Simulation summary

| formula | symmetry | case | method | remark | result |
|---|---|---|---|---|---|
| NaBiS2 | R-3m | - | GGA-PBEsol | doubtful | hole effective mass mh* harmonically averaged over directions 0.807 m₀ |
| La2ScAl3O9 | #65 | cell parameters taken from La2YAl3O9 | r²SCAN | - | calculated band gap 2.57 eV |
| Ag2In | #166 | - | GGA-PBEsol | - | heat of formation 0.02 eV/atom |
| RuVO4 | #14 | - | LAK | - | density of states N(E) averaged over approximately EF ± 0.4 eV 0.737 states/eV per atom |
| LiFeHf2O6 | Pmm2 | at 8 GPa | GGA-PBEsol | - | calculated band gap 0.00 eV |
| ZrMoO5 | #6 | biaxially strained by +1% in the (010) plane | HSE06@PBE | - | calculated lowest direct band-gap energy E_dir 3.115 eV |
| NiAl | R-3m | +4.5% biaxial strain in the (0001) plane, other dimensions held | GGA-PBEsol | - | density of states N(E) averaged over approximately EF ± 0.2 eV 0.409 states/eV per atom; mean carrier speed at the Fermi energy 6.413 10⁵ m/s; strain-induced change in total energy 46.08 meV/atom; average in-plane normal stress (+ tensile, − compressive) 12.19 GPa |
| CuAuZn2Ge2 | #160 | under uniaxial strain of -3% in the [0001] direction | GGA-PBEsol | - | avg. transverse strain εT 1.180 % |
| cuprite dicopper oxide | - | biaxially strained by +1.2% in the (001) plane | rigid-ion Morse (force field) | - | strain-induced change in total energy -0.304 meV/atom; average in-plane normal stress (+ tensile, − compressive) -0.322 GPa |
| Na2CoNiO4 | #164 | biaxially strained by +1.6% in the (0001) plane | GGA-PBEsol | - | net spin moment 0.13 Bohr magnetons per atom |
| Ga4Se3S | #156 | +3.6% [11-20]/[0001] shear strain | vdW-DF | - | calculated band gap 1.02 eV |
| 1T-SnSe2 | P-3m1 | - | MACE-MPA-0+D3(BJ) (machine-learned potential) | - | lowest zone-centre optic mode frequency (negative when imaginary) 116.8 cm⁻¹ |
| GeSi3 | P3m1 | +1.2% biaxial strain in the (0001) plane | GGA-PBEsol | - | calculated band gap 0.27 eV |
| WVSe2Te2 | - | 2D sheet, uniaxial ε = +6% along the shortest lattice translation | GGA-PBEsol | - | lattice parameter along the a axis 3.431 Å; b-axis lattice constant 6.026 Å; average nearest-neighbor distance ⟨dNN⟩ 2.568 Å; distance between the outermost atomic planes 3.823 Å; minimum first-shell coordination distance d_min of W 2.502 Å; transverse in-plane strain ε_trans -1.155 % |
| In5AlP5As | #156 | under uniaxial strain of +0.8% in the [1-100] direction | GGA-PBEsol | - | mean atomic volume 25.0 Å3/atom |
| W4S7Se | #6 | biaxially strained by -2.4% in the (001) plane | GFN1-xTB (tight binding) | - | strain-induced change in total energy 15.22 meV/atom; average in-plane normal stress (+ tensile, − compressive) -6.156 GPa |